Simulation summary

PBEsol run on Cs2AgCoI4Cl2 in C2/m finished: energy of mixing from Cs2AgCoCl6 and Cs2AgCoI6 in the P-3m1 structure = 4.536 meV/atom